Calculated properties

amorphous indium gallium zinc oxide with an atomic ratio of In:Ga:Zn = 3:2:1, In atom (bonded to 6 O; 3.46 Å from the defect) at an O vacancy holding two H (charge +2; as one H on metal and a hydroxyl; the missing O was bonded to 2 In and 1 Ga; nearest metals In at 2.0 Å, In at 2.1 Å, Ga at 2.8 Å, Ga at 3.0 Å and Ga at 3.4 Å); DFT (r2SCAN) (remark: such values missed their lab check, which had only other elements; a learned potential made the glass); ¹¹⁵In quadrupole coupling C_Q (eQV_zz/h): -226 MHz; asymmetry parameter of the nuclear quadrupole interaction: 0.67